Simulation summary

bare monoclinic HfO2(001), C atom (bonded to H and 2 C, and to Hf of the surface; one of 2 alike) of intact adsorbed Ru(EtCp)2, coverage 0.95 per nm² by r²SCAN on r²SCAN+rVV10 geometries (remark: the surface is metastable, as it has a lower form; partly dissociated, with a bond stretched by over 18%; a bond of the surface opens) -> Bader atomic charge q(C) in the electronic ground state -0.19 e, Bader atomic charge q(C) in the core-hole final state, hole charge counted -1.26 e, gain in QTAIM electron population of the adsorbate due to the core hole (exaggerates the charge transfer) 0.20, peak-to-peak variation of the initial-state carbon 1s shift among like atoms 0.12 eV